Sr3La2Sb4 [Pc]
functional: DFT-HSE06
volume: 35.2 A^3/atom

LaYH4 [I41/amd]
functional: DFT-HSE06
calculated VBM–CBM gap: 0.00 eV

MgNiZrO$_4$ [P2, no. 3]
functional: PET-OMat, harmonic, on a structure that the potential relaxed and DFT didn't
wavenumber of the lowest-lying q = 0 optical phonon computed with an ML potential (negative for an unstable mode): 50 cm^-1
highest Γ-point phonon frequency without LO-TO splitting (machine-learning potential): 748 cm^-1
MLIP-predicted frequency of the softest cell-doubling mode (negative for an unstable mode): 26 cm^-1
wavenumber of the largest imaginary mode from a machine-learned force field (written as negative, 0 if absent): 0 cm^-1
phonon ω$_{max}$ (MLIP): 748 cm^-1
MLIP-predicted mean phonon wavenumber: 341 cm^-1

PbIr$_4$Te$_3$ [P6$_3$/mmc, no. 194]
functional: DFT-r2SCAN
density: 13.83 g/cm³
ΔE vs. competing phases: 346 meV per atom
cohesion energy: 4.68 eV atom⁻¹
density of states at the Fermi level: 0.52 per eV per atom

Ca$_3$LaHfTa$_3$O$_{14}$ [R-3m, no. 166]
functional: DFT-r2SCAN
compression modulus: 163 GPa

Ba$_6$Ni$_3$O$_{11}$ [Immm, no. 71]
functional: DFT-r2SCAN
volume: 15.3 A^3/atom

CdGa$_6$GeAs$_8$ [F-43m, no. 216]
functional: HSE06 with spin-orbit coupling
HSE06 band gap including spin–orbit coupling: 0.00 eV
E$_{inv}$ (HSE06, negative for inverted bands): -0.32 eV

HfZn$_3$ [Cmcm, no. 63]
functional: DFT-r2SCAN
volume: 15.7 A^3/atom